Computed values

## Cr₃Rh₄ (I4/mmm), (100) surface plane, 3.9 Å film
DFT-LDA results
remark: doubtful: it includes the strain energy of another functional's geometry
E_surf: 3.1 J m-2

## Sc2AlN3 (P21/m)
GGA-PBEsol results
lowest zone-centre optic mode frequency (negative when imaginary): 171.0 cm-1

## HfTa₇C₈ (P2/m), neutral hafnium-on-tantalum antisite defect (Hf_Ta) (site 2 of 5), 32-atom cell, from the pure elements
SevenNet-l3i5 (machine-learned potential) results
E_form: -1.1 eV

## ScPtNiSn (F4̄3m), (110) surface plane, 6.8 Å film
r2SCAN+rVV10 results
D(E) averaged from about 0.2 eV below to about 0.2 eV above E_F: 0.558 states/eV per atom

## TaSn (P2₁3), (001) surface plane, 13.5 Å film
HSE06 hybrid DFT results
D(E) averaged from about 0.2 eV below to about 0.2 eV above E_F: 0.349 states/eV per atom

## HfNbSn (I4/mmm), (001) surface plane, 15.2 Å film
vdW-DF-cx results
E_vac − E_F: 3.6 eV

## Pd5Sn (R32), Li substituting for Pd (next to 10 Pd and 2 Sn), 1 in 20
GGA-PBEsol results
D(E) averaged from about 0.4 eV below to about 0.4 eV above E_F: 0.690 states/eV per atom

## SnSi7C8 (R3m)
SevenNet-0 (machine-learned potential) results
single-crystal elastic constant C44: 95.97 GPa
Poisson's ratio from the Hill-averaged bulk and shear moduli: 0.264
Vickers hardness (empirical model): 16.07 GPa